First-principles data

Calculations on the C15 Pt2Sr (311) surface with DFT (r2SCAN) yield a surface energy of 1.20 J/m².
Calculations on the ZnTi2N (10-11) surface in P63/mmc with DFT (PBEsol) yield a surface energy of 2.07 J/m².
Calculations on the (1-11) surface of Ag8Cd15Ga8SnS32 in P1 with DFT (r2SCAN) yield a surface energy of 0.38 J/m².
With r²SCAN+rVV10, we obtain for the (10-14) surface of Sb4SiSe7 in P-3m1 a surface energy of 0.33 J/m².
With r²SCAN+rVV10, we obtain for the TiZr3Ba4O12 (100) surface in Im-3m a surface energy of 1.34 J/m².
Calculations on the Cu4MgY (111) surface in F-43m with DFT (r2SCAN) yield a surface energy of 1.46 J/m².
With r²SCAN+rVV10, we obtain for the MgCu2O3 (001) surface in Pmmn a surface energy of 1.05 J/m².
With DFT (r2SCAN), we obtain for the Ga2Mo (151) surface in Cmcm a surface energy of 1.90 J/m².
Calculations on the Rh2Ru (001) surface in I4/mmm with DFT (r2SCAN) yield a surface energy of 2.50 J/m².
With r²SCAN+rVV10, we obtain for the (101) surface of NdPS in Pnma a surface energy of 0.83 J/m².
With DFT (r2SCAN), we obtain for the SnMg2SiN4 (110) surface in I-42m (remark: may be polar) a surface energy of 2.30 J/m².
Calculations on the (0001) surface of RbK2SmV2O8 in P-3m1 with DFT (r2SCAN) (remark: may be polar) yield a surface energy of 0.76 J/m².
Calculations on the SnZnTi6 (211) surface in Pm-3 with DFT (r2SCAN) yield a surface energy of 1.76 J/m².
Calculations on the (001) surface of W11Al4 in P-1 with DFT (r2SCAN) yield a surface energy of 2.99 J/m².
With DFT (r2SCAN), we obtain for the Nb2Ba2O7 (021) surface in C2/m a surface energy of 0.58 J/m².
With vdW-DF-cx, we obtain for the ordered Ta1.5Nb0.5Se (001) surface in P4mm a surface energy of 0.29 J/m².
Calculations on the sodalite-type Al6Ca4O13 (211) surface with r²SCAN+rVV10 (remark: may be polar) yield a surface energy of 1.89 J/m².
Calculations on the MoTiB2 (111) surface in Amm2 with DFT (r2SCAN) yield a surface energy of 3.21 J/m².
Calculations on the InZnSbSe (11-23) surface in R3m with r²SCAN+rVV10 yield a surface energy of 0.45 J/m².
With r²SCAN+rVV10, we obtain for the BaGe2P2 (001) surface in P42mc a surface energy of 0.87 J/m².
Calculations on the Hg4Cs3 (201) surface in C2/m with r²SCAN+rVV10 yield a surface energy of 0.29 J/m².
With DFT (r2SCAN), we obtain for the MoZrGe (112) surface in Pnma a surface energy of 2.11 J/m².
Calculations on the La3O3Se (40-1) surface in C2/m with DFT (r2SCAN) yield a surface energy of 0.67 J/m².
With r²SCAN+rVV10, we obtain for the (11-1) surface of AgHg2InSe4 in Cm a surface energy of 0.32 J/m².
Calculations on the OsV3Ta2 (21-30) surface in P63/mmc with DFT (r2SCAN) yield a surface energy of 3.25 J/m².
Calculations on the (131) surface of Ti3CrCo2 in Cmmm (no spin) with DFT (r2SCAN) yield a surface energy of 2.51 J/m².
Calculations on the Fe5Ge (310) surface in C2/m with DFT (r2SCAN) yield a surface energy of 2.11 J/m².
With r²SCAN+rVV10, we obtain for the hexagonal La2O3 (0001) surface in P-3m1 a surface energy of 0.98 J/m².
With DFT (r2SCAN), we obtain for the (112) surface of Ba3SrCa2W2O12 in P1 a surface energy of 1.05 J/m².
Calculations on the Sn11AuBa4O16 (011) surface in P1 with DFT (r2SCAN) yield a surface energy of 0.40 J/m².
With DFT (r2SCAN), we obtain for the GaCu2Te3 (130) surface in Imm2 a surface energy of 0.45 J/m².
Calculations on the wurtzite GaP (10-13) surface with r²SCAN+rVV10 yield a surface energy of 1.16 J/m². As measured, GaP (F-43m) has a surface energy of 2.6 J/m² (single crystal, (100) face, indentation bend fracture).